DFT results

With DFT (PBE), we obtain for TmPd5In4 (space group R-3m) a formation energy from the elements of -0.63 eV per atom.
Calculations on In$_4$PbBi$_5$ (space group I$\bar{4}$, No. 82) with r2SCAN meta-GGA yield a formation energy from the elements of -0.02 eV per atom.